Simulation summary

r2SCAN+rVV10 predicts that silicon monoselenide (SiSe) (Cmc2$_1$) has a density ρ of 3.64 g/cm3, a ΔE vs. competing phases of 47 meV per atom and an E$_{coh}$ of 4.09 eV/atom.
r2SCAN meta-GGA gives BaSb$_8$ (barium antimonide) (P$\bar{1}$) a density ρ of 5.62 g/cm3, a ΔE vs. competing phases of 54 meV per atom and an E$_{coh}$ of 2.74 eV/atom.